| Formula | Case | Theory | Remark | Distance from the attacked As to the leaving As [Å] | Distance from the attacked As to the molecule's attacking H [Å] | Distance from the molecule's attacking H to the transferred H [Å] | Distance from the leaving As to the transferred H [Å] |
|---|---|---|---|---|---|---|---|
| vitreous As2Se3 | reaction As-As + H2 → As-H + H-As of one molecule with one As-As bond, at one 2.54 Å bond picked for a low transition state, with the attacked As bonded to 2 Se and 1 As, and the leaving As to 2 Se and 1 As at angles of 84° and 99° to the bond, in the product | r²SCAN+rVV10 | a learned potential made the glass | 4.00 | 1.54 | 2.06 | 1.55 |